Computed values

* orthorhombic K₂SO₄ (Pnma, #62): r2SCAN electron DOS effective mass 0.52 mₑ, 300 K effective density of conduction-band states N_C 9.3e+18 cm^-3, E_CB2 − E_CB1 1.37 eV, effective mass (holes) 8.3 mₑ, hole DOS effective mass 7.1 mₑ, effective density of states in the valence band at 300 K 4.7e+20 cm^-3
* SrAlNbO5 (C2/c): r2SCAN electron DOS effective mass 3.7 mₑ, 300 K effective density of conduction-band states N_C 1.8e+20 cm^-3, E_CB2 − E_CB1 0.00 eV, effective mass (holes) 2.9 mₑ, hole DOS effective mass 4.7 mₑ, effective density of states in the valence band at 300 K 2.6e+20 cm^-3
* monoclinic CaGeVO₅ (C2/c, #15): r2SCAN+U electron DOS effective mass 4.0 mₑ, 300 K effective density of conduction-band states N_C 2e+20 cm^-3, splitting between the lowest CB and the next like-spin CB 0.00 eV, effective mass (holes) 6.4 mₑ, hole DOS effective mass 6.8 mₑ, effective density of states in the valence band at 300 K 4.5e+20 cm^-3
* monoclinic RuK₂Br₄Cl₂ (C2/m, #12): r2SCAN+rVV10 electron DOS effective mass 11 mₑ, 300 K effective density of conduction-band states N_C 9.4e+20 cm^-3, splitting between the lowest CB and the next like-spin CB 0.00 eV, effective mass (holes) 2.5 mₑ, hole DOS effective mass 3.9 mₑ, effective density of states in the valence band at 300 K 1.9e+20 cm^-3
* V2OF5 (P1): r2SCAN+U electron DOS effective mass 7.0 mₑ, 300 K effective density of conduction-band states N_C 4.7e+20 cm^-3, splitting between the lowest CB and the next like-spin CB 0.13 eV, spin splitting between the conduction band edges 0.26 eV, effective mass (holes) 14 mₑ, hole DOS effective mass 15 mₑ
* HgBeTe2 (P-4m2): r2SCAN+rVV10 electron DOS effective mass 0.26 mₑ, 300 K effective density of conduction-band states N_C 3.4e+18 cm^-3, E_CB2 − E_CB1 1.46 eV, effective mass (holes) 0.39 mₑ, hole DOS effective mass 0.82 mₑ, effective density of states in the valence band at 300 K 1.9e+19 cm^-3
* triclinic C₁₃H₁₅NO₃ (P1̄, #2): r2SCAN+rVV10 electron DOS effective mass 13 mₑ, 300 K effective density of conduction-band states N_C 1.2e+21 cm^-3, E_CB2 − E_CB1 0.08 eV, effective mass (holes) 7.1 mₑ, hole DOS effective mass 5.9 mₑ, effective density of states in the valence band at 300 K 3.6e+20 cm^-3
* Na2VF5 (C2/c): r2SCAN+U electron DOS effective mass 38 mₑ, 300 K effective density of conduction-band states N_C 5.9e+21 cm^-3, splitting between the lowest CB and the next like-spin CB 1.22 eV, hole DOS effective mass 33 mₑ, effective density of states in the valence band at 300 K 4.7e+21 cm^-3, separation of the two highest valence bands in the VBM spin channel 0.06 eV
* tetragonal AgSrP (I4₁md, #109): r2SCAN electron DOS effective mass 3.3 mₑ, 300 K effective density of conduction-band states N_C 1.5e+20 cm^-3, E_CB2 − E_CB1 0.00 eV, effective mass (holes) 0.52 mₑ, hole DOS effective mass 1.6 mₑ, effective density of states in the valence band at 300 K 5.1e+19 cm^-3
* rhombohedral MnMg₃Br₈ (R3̄m, #166): r2SCAN+U+rVV10 electron DOS effective mass 5.6 mₑ, 300 K effective density of conduction-band states N_C 3.3e+20 cm^-3, splitting between the lowest CB and the next like-spin CB 0.01 eV, effective mass (holes) 1.6 mₑ, hole DOS effective mass 2.5 mₑ, effective density of states in the valence band at 300 K 9.7e+19 cm^-3
* orthorhombic AlCsCl₄ (Pnma, #62): r2SCAN+rVV10 electron DOS effective mass 0.43 mₑ, 300 K effective density of conduction-band states N_C 7.1e+18 cm^-3, E_CB2 − E_CB1 0.79 eV, effective mass (holes) 5.2 mₑ, hole DOS effective mass 8.4 mₑ, effective density of states in the valence band at 300 K 6.2e+20 cm^-3
* X2-Sc₂SiO₅ (C2/c, #15): r2SCAN electron DOS effective mass 6.4 mₑ, 300 K effective density of conduction-band states N_C 4e+20 cm^-3, E_CB2 − E_CB1 0.10 eV, effective mass (holes) 4.9 mₑ, hole DOS effective mass 10 mₑ, effective density of states in the valence band at 300 K 8.1e+20 cm^-3